A (110) thin film of FrTlCl3 (~8 Å thick, outermost Cl replaced by I) was studied in HSEsol, where its electron affinity equals 4.75 eV.
Within HSEsol, a (101)-oriented Zn2GeTe4 surface (I-42m) (10.6 Å thin film) is found to have an electron affinity of 3.99 eV.
Within PBEsol+D3(BJ), a (100) thin film of Na3H2I (thickness: approx. 9 Å, indexing: ordered cell, substitution: Ag for outermost Na) is found to have an electron affinity of 3.49 eV.
A nanosheet of P (elemental phosphorus) (P-3m1) (thickness 1 layer) was studied in TASK, where its electron affinity equals 3.74 eV.
Within SG4, the (001) surface of NaCdAs (Pnma) (8.0 Å film) is found to have an electron affinity of 2.81 eV.
a (100)-oriented perovskite calcium hafnium sulfide surface (7.0 Å thin film) was studied in DFT-r2SCAN, where its electron affinity equals 3.85 eV.
Within DFT-PBEsol, a (111)-oriented Na2PdH6 surface (Fm-3m) (12.5 Å thin film) is found to have an electron affinity of 2.64 eV.
The (11-20) surface of Mg2SeTe (R3m) (10.9 Å film) was studied in DFT (LDA), where its electron affinity equals 3.76 eV.
a (100)-oriented anti-B-sesquioxide-type trimagnesium dinitride surface (15.3 Å thin film) was studied in r²SCAN+rVV10, where its electron affinity equals 3.30 eV.
a (001)-oriented alpha-dimagnesium tricarbide surface (7.4 Å thin film) was studied in DFT-HSE06, where its electron affinity equals 2.28 eV.
Within DFT-r2SCAN, a (110)-oriented AgBi3O4Br2 surface (Amm2) (5.9 Å thin film) is found to have an electron affinity of 2.90 eV.
Within HSE03, a nanosheet of ZrMoSe4 (Cm) (2L) (remark: doubtful) is found to have an electron affinity of 5.63 eV.
A sheet of InAlCl6 (C2) (4 layers) was studied in HSE06+D3, where its electron affinity equals 3.57 eV.
Within DFT-r2SCAN, a Te_S center (site 3 of 7) in a sheet of W5S7Se3 (1 in every 14 substituted) (remark: doubtful) is found to have an electron affinity of 3.87 eV.
Within DFT (LDA), a (001)-oriented RbKS surface (Pnma) (9.4 Å thin film) is found to have an electron affinity of 0.77 eV.
A neutral Ge_I center (next to 1 Ge and 2 Sr) in a sheet of SrGe2I6 (27 atoms/cell) was studied in GAM, where its electron affinity equals 4.47 eV.